KMnS2 in I-42d, (1 1 0) surface plane
functional: DFT-r2SCAN
valence band maximum below the vacuum level: 4.50 eV

CdI2-type NiO2, (0001) surface plane, nonmagnetic calculation
functional: r2SCAN+U+rVV10
valence band maximum below the vacuum level: 8.77 eV

Na3SbO4 in P2/c, (10-1) surface
functional: DFT-r2SCAN
valence band maximum below the vacuum level: 5.37 eV

IrTa7Nb7ReO40 in Cm, (010) surface
functional: DFT-r2SCAN
valence band maximum below the vacuum level: 7.33 eV